Simulation summary

gaseous AsH2(NiPr2), name: (diisopropylamino)arsine; binary-encounter-Bethe (BEB) theory on G0W0 levels//ωB97X-D3(BJ) (remark: not checked against measurements); total electron impact ionisation cross-section at 70 eV 25.1 Å²; total electron impact ionisation cross-section at 100 eV 24.1 Å²; total electron impact ionisation cross-section at 200 eV 18.8 Å²; total electron impact ionisation cross-section at 500 eV 10.8 Å²; total electron impact ionisation cross-section at 1000 eV 6.51 Å²
gaseous Te(CF3)2, name: bis(trifluoromethyl)tellurium; binary-encounter-Bethe (BEB) theory on G0W0 levels//ωB97X-D3(BJ) (remark: not checked against measurements); total electron impact ionisation cross-section at 70 eV 13.6 Å²; total electron impact ionisation cross-section at 100 eV 14.1 Å²; total electron impact ionisation cross-section at 200 eV 12.5 Å²; total electron impact ionisation cross-section at 500 eV 8.04 Å²; total electron impact ionisation cross-section at 1000 eV 5.07 Å²
gaseous S(NEtMe)2, name: bis(ethylmethylamido)sulfur; binary-encounter-Bethe (BEB) theory on Hartree-Fock orbitals with an ωB97M-V threshold (remark: not checked against measurements); total electron impact ionisation cross-section at 70 eV 23.8 Å²; total electron impact ionisation cross-section at 100 eV 23.2 Å²; total electron impact ionisation cross-section at 200 eV 18.4 Å²; total electron impact ionisation cross-section at 500 eV 10.8 Å²; total electron impact ionisation cross-section at 1000 eV 6.52 Å²
gaseous MoBr(CO)3, name: bromotricarbonylmolybdenum; binary-encounter-Bethe (BEB) theory on G0W0 levels//ωB97X-D3(BJ) (remark: not checked against measurements); total electron impact ionisation cross-section at 70 eV 18.5 Å²; total electron impact ionisation cross-section at 100 eV 18.2 Å²; total electron impact ionisation cross-section at 200 eV 14.8 Å²; total electron impact ionisation cross-section at 500 eV 8.88 Å²; total electron impact ionisation cross-section at 1000 eV 5.44 Å²
gaseous Cr(CO)4(PF3), name: tetracarbonyl(trifluorophosphine)chromium; binary-encounter-Bethe (BEB) theory on Hartree-Fock orbitals with an ωB97M-V threshold (remark: not checked against measurements); total electron impact ionisation cross-section at 70 eV 17.7 Å²; total electron impact ionisation cross-section at 100 eV 18.6 Å²; total electron impact ionisation cross-section at 200 eV 16.6 Å²; total electron impact ionisation cross-section at 500 eV 10.8 Å²; total electron impact ionisation cross-section at 1000 eV 6.80 Å²
gaseous ZrCpF3, name: (cyclopentadienyl)trifluorozirconium; binary-encounter-Bethe (BEB) theory on G0W0 levels//ωB97X-D3(BJ) (remark: not checked against measurements); total electron impact ionisation cross-section at 70 eV 17.8 Å²; total electron impact ionisation cross-section at 100 eV 18.1 Å²; total electron impact ionisation cross-section at 200 eV 15.3 Å²; total electron impact ionisation cross-section at 500 eV 9.47 Å²; total electron impact ionisation cross-section at 1000 eV 5.87 Å²
gaseous GaH(OH), name: hydrido(hydroxo)gallium; binary-encounter-Bethe (BEB) theory on G0W0 levels//ωB97X-D3(BJ) (remark: not checked against measurements); total electron impact ionisation cross-section at 70 eV 5.79 Å²; total electron impact ionisation cross-section at 100 eV 5.77 Å²; total electron impact ionisation cross-section at 200 eV 4.89 Å²; total electron impact ionisation cross-section at 500 eV 3.16 Å²; total electron impact ionisation cross-section at 1000 eV 2.04 Å²
gaseous Si(SiMe3)F2, name: difluoro(trimethylsilyl)silicon; binary-encounter-Bethe (BEB) theory on G0W0 levels//ωB97X-D3(BJ) (remark: not checked against measurements); total electron impact ionisation cross-section at 70 eV 17.6 Å²; total electron impact ionisation cross-section at 100 eV 17.3 Å²; total electron impact ionisation cross-section at 200 eV 13.9 Å²; total electron impact ionisation cross-section at 500 eV 8.28 Å²; total electron impact ionisation cross-section at 1000 eV 5.04 Å²
gaseous MoCl(NH2), name: amidochloromolybdenum; binary-encounter-Bethe (BEB) theory on G0W0 levels//ωB97X-D3(BJ) (remark: not checked against measurements); total electron impact ionisation cross-section at 70 eV 12.7 Å²; total electron impact ionisation cross-section at 100 eV 12.1 Å²; total electron impact ionisation cross-section at 200 eV 9.48 Å²; total electron impact ionisation cross-section at 500 eV 5.51 Å²; total electron impact ionisation cross-section at 1000 eV 3.32 Å²
gaseous RhH3, name: rhodium trihydride; binary-encounter-Bethe (BEB) theory on G0W0 levels//ωB97X-D3(BJ) (remark: not checked against measurements); total electron impact ionisation cross-section at 70 eV 8.48 Å²; total electron impact ionisation cross-section at 100 eV 8.21 Å²; total electron impact ionisation cross-section at 200 eV 6.59 Å²; total electron impact ionisation cross-section at 500 eV 3.94 Å²; total electron impact ionisation cross-section at 1000 eV 2.41 Å²
gaseous MoCl(CO)2, name: dicarbonylchloromolybdenum; binary-encounter-Bethe (BEB) theory on G0W0 levels//ωB97X-D3(BJ) (remark: not checked against measurements; a ground state's spin is unsure); total electron impact ionisation cross-section at 70 eV 15.0 Å²; total electron impact ionisation cross-section at 100 eV 14.8 Å²; total electron impact ionisation cross-section at 200 eV 12.0 Å²; total electron impact ionisation cross-section at 500 eV 7.16 Å²; total electron impact ionisation cross-section at 1000 eV 4.38 Å²
gaseous BMe2(NHMe), name: dimethyl(methylamino)borane; binary-encounter-Bethe (BEB) theory on G0W0 levels//ωB97X-D3(BJ) (remark: not checked against measurements); total electron impact ionisation cross-section at 70 eV 14.1 Å²; total electron impact ionisation cross-section at 100 eV 13.7 Å²; total electron impact ionisation cross-section at 200 eV 10.7 Å²; total electron impact ionisation cross-section at 500 eV 6.25 Å²; total electron impact ionisation cross-section at 1000 eV 3.78 Å²
gaseous Ge(OAc)2, name: bis(acetato)germanium; binary-encounter-Bethe (BEB) theory on G0W0 levels//ωB97X-D3(BJ) (remark: not checked against measurements); total electron impact ionisation cross-section at 70 eV 18.6 Å²; total electron impact ionisation cross-section at 100 eV 18.6 Å²; total electron impact ionisation cross-section at 200 eV 15.4 Å²; total electron impact ionisation cross-section at 500 eV 9.34 Å²; total electron impact ionisation cross-section at 1000 eV 5.74 Å²
gaseous SnCl2(OtBu), name: (tert-butoxo)dichlorotin; binary-encounter-Bethe (BEB) theory on G0W0 levels//ωB97X-D3(BJ) (remark: not checked against measurements); total electron impact ionisation cross-section at 70 eV 23.8 Å²; total electron impact ionisation cross-section at 100 eV 22.9 Å²; total electron impact ionisation cross-section at 200 eV 17.9 Å²; total electron impact ionisation cross-section at 500 eV 10.4 Å²; total electron impact ionisation cross-section at 1000 eV 6.23 Å²
gaseous SiH2(OH), name: dihydrido(hydroxo)silicon; binary-encounter-Bethe (BEB) theory on G0W0 levels//ωB97X-D3(BJ) (remark: not checked against measurements); total electron impact ionisation cross-section at 70 eV 6.09 Å²; total electron impact ionisation cross-section at 100 eV 5.88 Å²; total electron impact ionisation cross-section at 200 eV 4.63 Å²; total electron impact ionisation cross-section at 500 eV 2.70 Å²; total electron impact ionisation cross-section at 1000 eV 1.63 Å²
gaseous SnBr3, name: tin tribromide; binary-encounter-Bethe (BEB) theory on G0W0 levels//ωB97X-D3(BJ) (remark: not checked against measurements); total electron impact ionisation cross-section at 70 eV 16.7 Å²; total electron impact ionisation cross-section at 100 eV 15.4 Å²; total electron impact ionisation cross-section at 200 eV 11.3 Å²; total electron impact ionisation cross-section at 500 eV 6.21 Å²; total electron impact ionisation cross-section at 1000 eV 3.66 Å²